Relaxed structures from a DFT study of these cases:
- a 2-atom In cluster on TiN(111), with a full layer of F in the places of the next N
- a single In adatom on TiN(111), with a full layer of F in the places of the next N
- a 3-atom In cluster on TiN(111), with a full layer of F in the places of the next N
- a 4-atom In cluster on TiN(111), with a full layer of F in the places of the next N

They can include metastable forms and reference structures, such as a clean host or a free molecule. Learned potentials proposed many of the starting structures, and made any amorphous part.

A slab (F12In2N36O12Ti48, net moment 1.2 μB), relaxed in r2SCAN+rVV10 with the first 48 atoms held:
110
Lattice="10.3475 0 0 -5.1737 8.9612 0 0 0 27.9" pbc="T T F"
O 1.725 0 2
O 6.898 0 2
O -0.862 1.494 2
O 4.311 1.494 2
O 1.725 2.987 2
O 6.898 2.987 2
O -0.862 4.481 2
O 4.311 4.481 2
O -3.449 5.974 2
O 1.725 5.974 2
O -0.862 7.468 2
O 4.311 7.468 2
Ti 3.449 0 2.95
Ti 8.623 0 2.95
Ti 0.862 1.494 2.95
Ti 6.036 1.494 2.95
Ti -1.725 2.987 2.95
Ti 3.449 2.987 2.95
Ti 0.862 4.481 2.95
Ti 6.036 4.481 2.95
Ti -1.725 5.974 2.95
Ti 3.449 5.974 2.95
Ti -4.312 7.468 2.95
Ti 0.862 7.468 2.95
N 0 0 4.17
N 5.174 0 4.17
N 2.587 1.494 4.17
N 7.761 1.494 4.17
N 0 2.987 4.17
N 5.174 2.987 4.17
N -2.587 4.481 4.17
N 2.587 4.481 4.17
N 0 5.974 4.17
N 5.174 5.974 4.17
N -2.587 7.468 4.17
N 2.587 7.468 4.17
Ti 1.725 0 5.389
Ti 6.898 0 5.389
Ti -0.862 1.494 5.389
Ti 4.311 1.494 5.389
Ti 1.725 2.987 5.389
Ti 6.898 2.987 5.389
Ti -0.862 4.481 5.389
Ti 4.311 4.481 5.389
Ti -3.449 5.974 5.389
Ti 1.725 5.974 5.389
Ti -0.862 7.468 5.389
Ti 4.311 7.468 5.389
N 3.451 0.001 6.636
N 8.627 0.002 6.624
N 0.861 1.492 6.623
N 6.035 1.496 6.625
N -1.725 2.988 6.636
N 3.452 2.987 6.624
N 0.859 4.485 6.624
N 6.036 4.478 6.623
N -1.72 5.973 6.625
N 3.449 5.975 6.633
N -4.313 7.472 6.624
N 0.86 7.466 6.624
Ti 0.001 0.003 7.87
Ti 2.58 1.502 7.872
Ti 7.756 1.486 7.875
Ti 0.011 2.986 7.869
Ti 5.175 2.989 7.867
Ti -2.592 4.49 7.874
Ti 2.58 4.471 7.869
Ti 0.002 5.979 7.874
Ti 5.186 5.973 7.868
Ti -2.592 7.457 7.866
Ti 2.582 7.481 7.868
Ti 0.011 8.959 7.877
N 6.894 0 9.02
N 1.728 2.994 9.015
N -3.445 5.966 9.013
N 1.708 0.001 9.108
N 4.319 1.503 9.111
N 9.49 1.478 9.109
N 6.882 2.991 9.108
N -0.861 4.5 9.115
N 4.319 4.466 9.1
N 1.706 5.974 9.102
N -0.846 7.457 9.11
N 4.322 7.485 9.112
Ti 3.439 5.966 10.141
Ti 8.544 0.006 10.177
Ti 6.075 1.44 10.184
Ti 0.895 1.569 10.162
Ti 3.386 2.992 10.176
Ti 8.622 2.983 10.174
Ti 0.892 4.422 10.181
Ti 6.068 4.532 10.176
Ti -1.794 5.991 10.188
Ti -4.264 7.402 10.158
Ti 0.902 7.521 10.187
Ti -1.726 8.953 10.168
F 0.032 0.004 11.433
F 5.172 2.997 11.377
F 0.003 5.979 11.378
F 2.586 1.467 11.471
F 7.781 1.506 11.484
F -0.018 2.978 11.476
F -2.58 4.47 11.469
F 2.61 4.515 11.475
F 5.122 5.985 11.527
F 2.659 7.436 11.534
F -2.632 7.523 11.542
F -0.026 8.959 11.471
In 3.938 6.457 13.798
In -4.023 8.74 13.765

A slab (F12In2N36O12Ti48, net moment 1.3 μB), relaxed in r2SCAN+rVV10 with the first 48 atoms held:
110
Lattice="10.3475 0 0 -5.1737 8.9612 0 0 0 27.9" pbc="T T F"
O 1.725 0 2
O 6.898 0 2
O -0.862 1.494 2
O 4.311 1.494 2
O 1.725 2.987 2
O 6.898 2.987 2
O -0.862 4.481 2
O 4.311 4.481 2
O -3.449 5.974 2
O 1.725 5.974 2
O -0.862 7.468 2
O 4.311 7.468 2
Ti 3.449 0 2.95
Ti 8.623 0 2.95
Ti 0.862 1.494 2.95
Ti 6.036 1.494 2.95
Ti -1.725 2.987 2.95
Ti 3.449 2.987 2.95
Ti 0.862 4.481 2.95
Ti 6.036 4.481 2.95
Ti -1.725 5.974 2.95
Ti 3.449 5.974 2.95
Ti -4.312 7.468 2.95
Ti 0.862 7.468 2.95
N 0 0 4.17
N 5.174 0 4.17
N 2.587 1.494 4.17
N 7.761 1.494 4.17
N 0 2.987 4.17
N 5.174 2.987 4.17
N -2.587 4.481 4.17
N 2.587 4.481 4.17
N 0 5.974 4.17
N 5.174 5.974 4.17
N -2.587 7.468 4.17
N 2.587 7.468 4.17
Ti 1.725 0 5.389
Ti 6.898 0 5.389
Ti -0.862 1.494 5.389
Ti 4.311 1.494 5.389
Ti 1.725 2.987 5.389
Ti 6.898 2.987 5.389
Ti -0.862 4.481 5.389
Ti 4.311 4.481 5.389
Ti -3.449 5.974 5.389
Ti 1.725 5.974 5.389
Ti -0.862 7.468 5.389
Ti 4.311 7.468 5.389
N 3.447 0.003 6.625
N 0.867 1.494 6.624
N 6.035 1.495 6.636
N -1.727 2.991 6.624
N 3.449 2.984 6.624
N 0.863 4.482 6.634
N 6.04 4.48 6.625
N -1.727 5.973 6.624
N 3.448 5.979 6.625
N -4.31 7.468 6.636
N 0.866 7.469 6.624
N 3.447 8.958 6.623
Ti 10.341 0.009 7.869
Ti 2.588 1.497 7.87
Ti 7.772 1.492 7.87
Ti -0.006 2.978 7.869
Ti 5.168 2.997 7.875
Ti -2.585 4.484 7.87
Ti 2.6 4.481 7.868
Ti -0.006 5.987 7.868
Ti 5.17 5.964 7.87
Ti -2.576 7.467 7.876
Ti 2.587 7.469 7.87
Ti -0.006 8.953 7.87
N -0.857 1.502 9.009
N 4.316 4.474 9.012
N -0.87 7.468 9.013
N 1.735 0.011 9.112
N 4.294 1.501 9.111
N 1.732 2.971 9.103
N 6.902 3.003 9.113
N -0.88 4.479 9.104
N -3.434 5.962 9.11
N 1.735 5.993 9.114
N 4.294 7.465 9.111
N 1.731 8.945 9.111
Ti 0.859 4.473 10.142
Ti 8.667 0.079 10.162
Ti 0.794 1.491 10.18
Ti 6.034 1.49 10.172
Ti 8.654 2.926 10.18
Ti 3.479 3.048 10.183
Ti 5.965 4.492 10.186
Ti 3.499 5.901 10.17
Ti -1.688 6.03 10.183
Ti 0.774 7.475 10.171
Ti 6.034 7.463 10.171
Ti -1.681 8.906 10.186
F 2.586 1.502 11.372
F -2.58 4.484 11.372
F 2.596 7.48 11.423
F 5.207 0.009 11.492
F 7.737 1.479 11.477
F 0.021 3.023 11.472
F 5.183 2.969 11.468
F 2.527 4.511 11.536
F 0.059 5.939 11.535
F 5.161 6.01 11.496
F -2.608 7.467 11.468
F 5.173 8.932 11.476
In 1.191 5.033 13.813
In 2.898 7.829 13.871

A slab (F12In2N36O12Ti48, net moment 1.3 μB), relaxed in RPBE with the first 48 atoms held:
110
Lattice="10.3475 0 0 -5.1737 8.9612 0 0 0 27.9" pbc="T T F"
O 1.725 0 2
O 6.898 0 2
O -0.862 1.494 2
O 4.311 1.494 2
O 1.725 2.987 2
O 6.898 2.987 2
O -0.862 4.481 2
O 4.311 4.481 2
O -3.449 5.974 2
O 1.725 5.974 2
O -0.862 7.468 2
O 4.311 7.468 2
Ti 3.449 0 2.95
Ti 8.623 0 2.95
Ti 0.862 1.494 2.95
Ti 6.036 1.494 2.95
Ti -1.725 2.987 2.95
Ti 3.449 2.987 2.95
Ti 0.862 4.481 2.95
Ti 6.036 4.481 2.95
Ti -1.725 5.974 2.95
Ti 3.449 5.974 2.95
Ti -4.312 7.468 2.95
Ti 0.862 7.468 2.95
N 0 0 4.17
N 5.174 0 4.17
N 2.587 1.494 4.17
N 7.761 1.494 4.17
N 0 2.987 4.17
N 5.174 2.987 4.17
N -2.587 4.481 4.17
N 2.587 4.481 4.17
N 0 5.974 4.17
N 5.174 5.974 4.17
N -2.587 7.468 4.17
N 2.587 7.468 4.17
Ti 1.725 0 5.389
Ti 6.898 0 5.389
Ti -0.862 1.494 5.389
Ti 4.311 1.494 5.389
Ti 1.725 2.987 5.389
Ti 6.898 2.987 5.389
Ti -0.862 4.481 5.389
Ti 4.311 4.481 5.389
Ti -3.449 5.974 5.389
Ti 1.725 5.974 5.389
Ti -0.862 7.468 5.389
Ti 4.311 7.468 5.389
N 3.447 0.003 6.659
N 0.866 1.493 6.658
N 6.036 1.494 6.67
N -1.727 2.99 6.658
N 3.448 2.984 6.659
N 0.862 4.481 6.669
N 6.04 4.48 6.658
N -1.727 5.972 6.659
N 3.448 5.978 6.659
N -4.311 7.468 6.67
N 0.866 7.468 6.659
N 3.447 8.957 6.658
Ti 10.341 0.009 7.918
Ti 2.586 1.495 7.925
Ti 7.772 1.492 7.918
Ti -0.006 2.977 7.92
Ti 5.169 2.997 7.924
Ti -2.585 4.481 7.925
Ti 2.599 4.481 7.918
Ti -0.005 5.985 7.918
Ti 5.169 5.965 7.919
Ti -2.576 7.469 7.924
Ti 2.586 7.467 7.93
Ti -0.005 8.953 7.919
N -0.86 1.497 9.087
N 4.312 4.478 9.088
N -0.865 7.467 9.088
N 1.733 0.011 9.189
N 4.296 1.497 9.189
N 1.73 2.975 9.186
N 6.904 3 9.188
N -0.876 4.48 9.186
N -3.438 5.963 9.189
N 1.733 5.989 9.193
N 4.296 7.465 9.192
N 1.73 8.946 9.191
Ti 8.664 0.072 10.269
Ti 0.794 1.49 10.277
Ti 6.035 1.493 10.271
Ti 8.653 2.926 10.277
Ti 3.484 3.046 10.281
Ti 0.862 4.48 10.255
Ti 5.964 4.484 10.282
Ti 3.493 5.903 10.276
Ti -1.691 6.034 10.281
Ti -4.311 7.466 10.271
Ti 0.778 7.47 10.276
Ti -1.686 8.9 10.282
F 2.586 1.498 11.525
F -2.583 4.482 11.525
F 5.195 0.008 11.641
F 7.744 1.482 11.635
F 0.017 3.017 11.632
F 5.181 2.969 11.629
F 5.17 5.997 11.641
F -2.606 7.465 11.629
F 2.595 7.481 11.59
F 5.172 8.941 11.634
F 2.543 4.496 11.677
F 0.034 5.944 11.676
In 1.124 4.916 14.343
In 2.816 7.85 14.359

A slab (F12In2N36O12Ti48, net moment 1.3 μB), relaxed in PBEsol with the first 48 atoms held:
110
Lattice="10.3475 0 0 -5.1737 8.9612 0 0 0 27.9" pbc="T T F"
O 1.725 0 2
O 6.898 0 2
O -0.862 1.494 2
O 4.311 1.494 2
O 1.725 2.987 2
O 6.898 2.987 2
O -0.862 4.481 2
O 4.311 4.481 2
O -3.449 5.974 2
O 1.725 5.974 2
O -0.862 7.468 2
O 4.311 7.468 2
Ti 3.449 0 2.95
Ti 8.623 0 2.95
Ti 0.862 1.494 2.95
Ti 6.036 1.494 2.95
Ti -1.725 2.987 2.95
Ti 3.449 2.987 2.95
Ti 0.862 4.481 2.95
Ti 6.036 4.481 2.95
Ti -1.725 5.974 2.95
Ti 3.449 5.974 2.95
Ti -4.312 7.468 2.95
Ti 0.862 7.468 2.95
N 0 0 4.17
N 5.174 0 4.17
N 2.587 1.494 4.17
N 7.761 1.494 4.17
N 0 2.987 4.17
N 5.174 2.987 4.17
N -2.587 4.481 4.17
N 2.587 4.481 4.17
N 0 5.974 4.17
N 5.174 5.974 4.17
N -2.587 7.468 4.17
N 2.587 7.468 4.17
Ti 1.725 0 5.389
Ti 6.898 0 5.389
Ti -0.862 1.494 5.389
Ti 4.311 1.494 5.389
Ti 1.725 2.987 5.389
Ti 6.898 2.987 5.389
Ti -0.862 4.481 5.389
Ti 4.311 4.481 5.389
Ti -3.449 5.974 5.389
Ti 1.725 5.974 5.389
Ti -0.862 7.468 5.389
Ti 4.311 7.468 5.389
N 3.448 0.001 6.612
N 0.863 1.492 6.612
N 6.034 1.495 6.615
N 3.449 2.986 6.613
N 8.621 2.987 6.612
N 0.862 4.48 6.614
N 6.037 4.48 6.612
N -1.726 5.973 6.613
N 3.449 5.975 6.612
N -4.31 7.467 6.615
N 0.863 7.469 6.612
N 3.448 8.96 6.612
Ti -0.001 0.002 7.847
Ti 2.585 1.494 7.848
Ti 7.763 1.494 7.846
Ti -0.004 2.979 7.849
Ti -2.585 4.479 7.849
Ti 2.593 4.482 7.846
Ti -0.002 5.98 7.846
Ti 5.173 5.969 7.848
Ti -0.004 8.958 7.849
Ti 5.17 2.996 7.854
Ti -2.578 7.469 7.854
Ti 2.586 7.466 7.853
N -0.86 1.498 9.033
N 4.311 4.479 9.036
N -0.863 7.467 9.035
N 1.728 0.002 9.057
N 4.307 1.495 9.061
N 1.728 2.982 9.057
N 6.898 2.991 9.057
N -0.868 4.481 9.057
N -3.446 5.971 9.061
N 1.728 5.979 9.062
N 4.306 7.466 9.061
N 1.725 8.955 9.061
Ti 8.642 0.034 10.111
Ti 0.85 1.488 10.124
Ti 6.039 1.495 10.122
Ti 3.463 2.994 10.126
Ti 8.625 2.973 10.124
Ti 0.857 4.475 10.098
Ti 6.018 4.478 10.127
Ti 3.469 5.949 10.112
Ti -1.724 5.99 10.127
Ti -4.312 7.471 10.122
Ti 0.83 7.471 10.113
Ti -1.719 8.944 10.127
F 2.587 1.497 11.379
F 7.758 1.48 11.409
F 0.006 2.998 11.4
F 5.171 2.984 11.404
F -2.584 4.483 11.379
F 5.16 5.982 11.412
F -2.589 7.464 11.404
F 2.594 7.476 11.438
F 0.012 8.954 11.41
F 5.163 8.951 11.409
F 2.557 4.508 11.461
F 0.04 5.962 11.461
In 1.189 5.018 13.786
In 2.848 7.769 13.957

A slab (F12In3N36O12Ti48), relaxed in r2SCAN+rVV10 with the first 48 atoms held:
111
Lattice="10.3475 0 0 -5.1737 8.9612 0 0 0 27.9" pbc="T T F"
O 1.725 0 2
O 6.898 0 2
O -0.862 1.494 2
O 4.311 1.494 2
O 1.725 2.987 2
O 6.898 2.987 2
O -0.862 4.481 2
O 4.311 4.481 2
O -3.449 5.974 2
O 1.725 5.974 2
O -0.862 7.468 2
O 4.311 7.468 2
Ti 3.449 0 2.95
Ti 8.623 0 2.95
Ti 0.862 1.494 2.95
Ti 6.036 1.494 2.95
Ti -1.725 2.987 2.95
Ti 3.449 2.987 2.95
Ti 0.862 4.481 2.95
Ti 6.036 4.481 2.95
Ti -1.725 5.974 2.95
Ti 3.449 5.974 2.95
Ti -4.312 7.468 2.95
Ti 0.862 7.468 2.95
N 0 0 4.17
N 5.174 0 4.17
N 2.587 1.494 4.17
N 7.761 1.494 4.17
N 0 2.987 4.17
N 5.174 2.987 4.17
N -2.587 4.481 4.17
N 2.587 4.481 4.17
N 0 5.974 4.17
N 5.174 5.974 4.17
N -2.587 7.468 4.17
N 2.587 7.468 4.17
Ti 1.725 0 5.389
Ti 6.898 0 5.389
Ti -0.862 1.494 5.389
Ti 4.311 1.494 5.389
Ti 1.725 2.987 5.389
Ti 6.898 2.987 5.389
Ti -0.862 4.481 5.389
Ti 4.311 4.481 5.389
Ti -3.449 5.974 5.389
Ti 1.725 5.974 5.389
Ti -0.862 7.468 5.389
Ti 4.311 7.468 5.389
N 3.45 0.004 6.627
N 8.625 0.002 6.622
N 0.864 1.495 6.621
N 6.036 1.498 6.626
N -1.724 2.991 6.627
N 3.451 2.988 6.622
N 0.862 4.484 6.626
N 6.038 4.481 6.621
N -1.722 5.975 6.622
N 3.45 5.978 6.627
N -4.311 7.472 6.625
N 0.864 7.469 6.621
Ti -0.001 0.007 7.87
Ti 2.584 1.5 7.872
Ti 7.762 1.489 7.871
Ti 0.004 2.984 7.873
Ti 5.173 2.995 7.873
Ti -2.59 4.488 7.871
Ti 2.588 4.477 7.871
Ti 0.001 5.981 7.871
Ti 5.178 5.972 7.869
Ti -2.584 7.464 7.871
Ti 2.585 7.475 7.87
Ti 0.006 8.959 7.871
N 1.723 0.007 9.094
N -0.857 1.493 9.075
N 4.311 1.5 9.097
N 1.727 2.984 9.069
N 6.895 2.995 9.095
N -0.863 4.486 9.097
N 4.316 4.475 9.073
N -3.446 5.969 9.066
N 1.723 5.981 9.095
N -0.86 7.465 9.074
N 4.31 7.474 9.098
N 1.726 8.959 9.069
Ti 8.608 0.03 10.16
Ti 0.861 1.519 10.171
Ti 6.05 1.478 10.171
Ti 3.433 3.006 10.173
Ti 8.629 2.973 10.172
Ti 0.877 4.463 10.171
Ti 6.032 4.502 10.173
Ti 3.46 5.949 10.159
Ti -1.74 5.99 10.171
Ti -4.291 7.449 10.157
Ti 0.846 7.489 10.162
Ti -1.717 8.949 10.171
F 5.175 0.008 11.448
F 2.591 1.491 11.418
F -0.003 2.996 11.443
F 5.177 2.99 11.406
F -2.584 4.481 11.418
F 0.008 5.976 11.41
F -2.591 7.478 11.449
F 5.169 8.943 11.426
F 7.76 1.494 11.452
F 2.587 4.503 11.453
F 5.158 6.009 11.47
F 2.611 7.465 11.462
In 2.07 7.492 14.068
In 5.208 7.516 14.074
In 3.64 7.762 16.488

A slab (F12In3N36O12Ti48), relaxed in r2SCAN+rVV10 with the first 48 atoms held:
111
Lattice="10.3475 0 0 -5.1737 8.9612 0 0 0 27.9" pbc="T T F"
O 1.725 0 2
O 6.898 0 2
O -0.862 1.494 2
O 4.311 1.494 2
O 1.725 2.987 2
O 6.898 2.987 2
O -0.862 4.481 2
O 4.311 4.481 2
O -3.449 5.974 2
O 1.725 5.974 2
O -0.862 7.468 2
O 4.311 7.468 2
Ti 3.449 0 2.95
Ti 8.623 0 2.95
Ti 0.862 1.494 2.95
Ti 6.036 1.494 2.95
Ti -1.725 2.987 2.95
Ti 3.449 2.987 2.95
Ti 0.862 4.481 2.95
Ti 6.036 4.481 2.95
Ti -1.725 5.974 2.95
Ti 3.449 5.974 2.95
Ti -4.312 7.468 2.95
Ti 0.862 7.468 2.95
N 0 0 4.17
N 5.174 0 4.17
N 2.587 1.494 4.17
N 7.761 1.494 4.17
N 0 2.987 4.17
N 5.174 2.987 4.17
N -2.587 4.481 4.17
N 2.587 4.481 4.17
N 0 5.974 4.17
N 5.174 5.974 4.17
N -2.587 7.468 4.17
N 2.587 7.468 4.17
Ti 1.725 0 5.389
Ti 6.898 0 5.389
Ti -0.862 1.494 5.389
Ti 4.311 1.494 5.389
Ti 1.725 2.987 5.389
Ti 6.898 2.987 5.389
Ti -0.862 4.481 5.389
Ti 4.311 4.481 5.389
Ti -3.449 5.974 5.389
Ti 1.725 5.974 5.389
Ti -0.862 7.468 5.389
Ti 4.311 7.468 5.389
N 3.45 0.001 6.625
N 8.622 0 6.624
N 0.862 1.493 6.625
N 6.037 1.494 6.625
N 3.451 2.987 6.624
N 8.622 2.987 6.625
N 0.862 4.481 6.625
N 6.036 4.48 6.625
N -1.725 5.975 6.624
N 3.45 5.974 6.625
N -4.311 7.468 6.625
N 0.862 7.468 6.625
Ti 5.174 0.001 7.874
Ti 10.345 0 7.871
Ti 2.587 1.495 7.871
Ti 7.763 1.492 7.875
Ti -0.002 2.987 7.872
Ti 5.175 2.987 7.876
Ti -2.585 4.482 7.874
Ti 2.587 4.479 7.871
Ti -0.002 5.974 7.872
Ti 5.174 5.974 7.874
Ti -2.586 7.47 7.874
Ti 2.588 7.466 7.874
N 6.901 0.002 9.081
N 4.311 1.496 9.083
N 9.483 1.492 9.086
N 1.726 2.987 9.08
N 6.898 2.987 9.087
N -0.864 4.482 9.086
N 4.311 4.478 9.083
N -3.446 5.972 9.081
N 1.726 5.977 9.084
N -0.863 7.468 9.084
N 4.31 7.468 9.084
N -3.448 8.959 9.084
Ti 0.867 1.492 10.146
Ti 0.867 4.482 10.146
Ti 3.456 0.002 10.166
Ti 8.617 0 10.167
Ti 6.033 1.492 10.173
Ti 3.452 2.987 10.17
Ti 8.613 2.987 10.165
Ti 6.033 4.482 10.173
Ti -1.731 5.975 10.167
Ti 3.456 5.972 10.166
Ti 0.862 7.481 10.159
Ti 6.036 7.455 10.159
F 7.77 1.492 11.444
F 5.17 2.987 11.44
F -2.578 4.482 11.444
F 5.171 5.981 11.445
F -0.003 8.954 11.445
F 0.021 0.008 11.496
F 2.565 1.49 11.459
F 0.02 2.987 11.491
F 2.565 4.485 11.459
F 0.021 5.967 11.496
F -2.592 7.481 11.453
F 2.582 7.454 11.453
In 0.709 2.986 13.958
In 0.801 6.1 13.99
In -4.396 8.833 13.995

A slab (F12In3N36O12Ti48, net moment 2.8 μB), relaxed in r2SCAN+rVV10 with the first 48 atoms held:
111
Lattice="10.3475 0 0 -5.1737 8.9612 0 0 0 27.9" pbc="T T F"
O 1.725 0 2
O 6.898 0 2
O -0.862 1.494 2
O 4.311 1.494 2
O 1.725 2.987 2
O 6.898 2.987 2
O -0.862 4.481 2
O 4.311 4.481 2
O -3.449 5.974 2
O 1.725 5.974 2
O -0.862 7.468 2
O 4.311 7.468 2
Ti 3.449 0 2.95
Ti 8.623 0 2.95
Ti 0.862 1.494 2.95
Ti 6.036 1.494 2.95
Ti -1.725 2.987 2.95
Ti 3.449 2.987 2.95
Ti 0.862 4.481 2.95
Ti 6.036 4.481 2.95
Ti -1.725 5.974 2.95
Ti 3.449 5.974 2.95
Ti -4.312 7.468 2.95
Ti 0.862 7.468 2.95
N 0 0 4.17
N 5.174 0 4.17
N 2.587 1.494 4.17
N 7.761 1.494 4.17
N 0 2.987 4.17
N 5.174 2.987 4.17
N -2.587 4.481 4.17
N 2.587 4.481 4.17
N 0 5.974 4.17
N 5.174 5.974 4.17
N -2.587 7.468 4.17
N 2.587 7.468 4.17
Ti 1.725 0 5.389
Ti 6.898 0 5.389
Ti -0.862 1.494 5.389
Ti 4.311 1.494 5.389
Ti 1.725 2.987 5.389
Ti 6.898 2.987 5.389
Ti -0.862 4.481 5.389
Ti 4.311 4.481 5.389
Ti -3.449 5.974 5.389
Ti 1.725 5.974 5.389
Ti -0.862 7.468 5.389
Ti 4.311 7.468 5.389
N 3.449 0 6.631
N 8.625 0 6.623
N 0.861 1.492 6.623
N 6.035 1.496 6.624
N -1.725 2.987 6.631
N 3.452 2.987 6.624
N 0.861 4.482 6.624
N 6.036 4.479 6.624
N -1.723 5.974 6.624
N 3.449 5.974 6.63
N -4.312 7.47 6.624
N 0.861 7.466 6.623
Ti -0.001 -0.001 7.872
Ti 5.182 0 7.874
Ti 2.583 1.501 7.873
Ti 7.757 1.486 7.873
Ti 0.008 2.986 7.875
Ti 5.173 2.989 7.873
Ti -2.591 4.488 7.875
Ti 2.583 4.473 7.873
Ti 0 5.975 7.871
Ti 5.183 5.974 7.873
Ti -2.59 7.461 7.876
Ti 2.583 7.475 7.873
N 6.898 0.001 9.05
N 1.717 0 9.094
N -0.858 1.486 9.092
N 4.315 1.502 9.095
N 1.726 2.986 9.051
N 6.89 2.988 9.096
N -0.859 4.487 9.094
N 4.316 4.473 9.091
N -3.449 5.973 9.052
N 1.716 5.975 9.094
N -0.858 7.461 9.092
N 4.316 7.475 9.093
Ti 3.45 -0.001 10.171
Ti 8.588 0.006 10.168
Ti 0.881 1.524 10.171
Ti 6.054 1.462 10.174
Ti 3.415 2.987 10.173
Ti 8.623 2.985 10.17
Ti 0.878 4.448 10.166
Ti 6.052 4.513 10.175
Ti -1.761 5.975 10.173
Ti 3.454 5.97 10.158
Ti -4.292 7.435 10.172
Ti 0.874 7.503 10.166
F 0.001 -0.001 11.389
F 2.592 1.488 11.442
F 7.766 1.498 11.449
F -0.01 2.986 11.442
F 5.172 2.987 11.391
F -2.58 4.472 11.443
F 0.007 5.98 11.396
F -2.583 7.477 11.446
F -0.007 8.957 11.449
F 2.592 4.502 11.459
F 5.151 5.979 11.457
F 2.591 7.446 11.466
In 3.65 7.588 14.214
In 1.32 5.046 14.261
In 2.609 6.226 16.599

A slab (F12In3N36O12Ti48, net moment 1.4 μB), relaxed in r2SCAN+rVV10 with the first 48 atoms held:
111
Lattice="10.3475 0 0 -5.1737 8.9612 0 0 0 27.9" pbc="T T F"
O 1.725 0 2
O 6.898 0 2
O -0.862 1.494 2
O 4.311 1.494 2
O 1.725 2.987 2
O 6.898 2.987 2
O -0.862 4.481 2
O 4.311 4.481 2
O -3.449 5.974 2
O 1.725 5.974 2
O -0.862 7.468 2
O 4.311 7.468 2
Ti 3.449 0 2.95
Ti 8.623 0 2.95
Ti 0.862 1.494 2.95
Ti 6.036 1.494 2.95
Ti -1.725 2.987 2.95
Ti 3.449 2.987 2.95
Ti 0.862 4.481 2.95
Ti 6.036 4.481 2.95
Ti -1.725 5.974 2.95
Ti 3.449 5.974 2.95
Ti -4.312 7.468 2.95
Ti 0.862 7.468 2.95
N 0 0 4.17
N 5.174 0 4.17
N 2.587 1.494 4.17
N 7.761 1.494 4.17
N 0 2.987 4.17
N 5.174 2.987 4.17
N -2.587 4.481 4.17
N 2.587 4.481 4.17
N 0 5.974 4.17
N 5.174 5.974 4.17
N -2.587 7.468 4.17
N 2.587 7.468 4.17
Ti 1.725 0 5.389
Ti 6.898 0 5.389
Ti -0.862 1.494 5.389
Ti 4.311 1.494 5.389
Ti 1.725 2.987 5.389
Ti 6.898 2.987 5.389
Ti -0.862 4.481 5.389
Ti 4.311 4.481 5.389
Ti -3.449 5.974 5.389
Ti 1.725 5.974 5.389
Ti -0.862 7.468 5.389
Ti 4.311 7.468 5.389
N 3.449 0 6.632
N 8.625 0.001 6.624
N 0.861 1.491 6.624
N 6.034 1.497 6.624
N -1.724 2.987 6.632
N 3.451 2.986 6.624
N 0.86 4.482 6.624
N 6.035 4.478 6.624
N -1.721 5.974 6.624
N 3.449 5.974 6.631
N -4.312 7.47 6.624
N 0.861 7.466 6.624
Ti 5.184 0.001 7.874
Ti 2.582 1.502 7.875
Ti 7.755 1.486 7.874
Ti 0.01 2.987 7.876
Ti 5.173 2.988 7.872
Ti -2.591 4.49 7.875
Ti 2.581 4.471 7.873
Ti 0.002 5.974 7.872
Ti 5.185 5.976 7.872
Ti -2.591 7.458 7.875
Ti 2.582 7.478 7.872
Ti 5.173 8.96 7.871
N 6.898 0.002 9.043
N 1.724 2.987 9.043
N -3.448 5.975 9.043
N -0.857 1.485 9.097
N 4.316 1.503 9.097
N 6.888 2.988 9.097
N -0.856 4.489 9.099
N 4.316 4.471 9.096
N 1.714 5.974 9.095
N -0.857 7.459 9.097
N 4.317 7.477 9.095
N -3.46 8.959 9.099
Ti 3.45 0.001 10.172
Ti 8.583 0.006 10.169
Ti 0.886 1.534 10.178
Ti 6.058 1.455 10.176
Ti -1.725 2.988 10.172
Ti 3.403 2.983 10.175
Ti 0.884 4.44 10.177
Ti 6.063 4.516 10.169
Ti -1.769 5.973 10.176
Ti 3.447 5.971 10.151
Ti -4.288 7.433 10.173
Ti 0.877 7.507 10.167
F 2.596 1.482 11.448
F 7.768 1.498 11.45
F -0.015 2.988 11.447
F 5.173 2.994 11.385
F 0.007 5.98 11.384
F -2.585 7.477 11.448
F 5.169 8.955 11.384
F 2.607 4.506 11.452
F 7.762 4.47 11.452
F 5.139 5.973 11.491
F 2.605 7.447 11.491
F -0.009 8.957 11.452
In 4.782 5.364 14.123
In 2.264 7.27 14.139
In 3.275 5.959 16.52
